Simulation summary

When AlZr2Sb3 (No. 115) is calculated with HSE (remark: doubtful: it includes the strain energy of another functional's geometry), the heat of formation is -0.69 eV atom⁻¹. When Sn8Au2NiCo (No. 139) is calculated with r²SCAN+rVV10, the density of states N(E) averaged over approximately EF ± 0.4 eV is 0.455 states/eV per atom.